LAK on r2SCAN geometries predicts that an O atom (bonded to 1 In, 1 Ga and 1 Zn; 3.05 Å from the defect) at an O vacancy holding one H (charge -1; as H on metal; the missing O was bonded to 1 In, 2 Ga and 1 Zn; nearest metals In at 1.6 Å, Ga at 2.0 Å, Ga at 2.1 Å, Zn at 2.7 Å and Ga at 3.5 Å) in amorphous oxide with a metal composition of In:Ga:Zn = 2:3:1 (remark: such values missed their lab check; a learned potential made the glass; it may ionize in a larger cell; metals trap two of the electrons, and in HSE06 such forms are almost never as stable as charge +1) has a ¹⁷O QCC (C_Q) of 4.26 MHz.
r2SCAN meta-GGA predicts that an O atom (bonded to 2 In, 1 Ga and 1 Zn at 1.83 to 2.62 Å) in amorphous In-Ga-Zn oxide (In:Ga:Zn = 4:1:1) (defect-free, quenched sample 7) (remark: such values missed their lab check; a learned potential made the glass; the sign means little, as η is near 1) has a ¹⁷O QCC (C_Q) of -3.89 MHz and an asymmetry η_Q of the quadrupole coupling tensor of 0.98.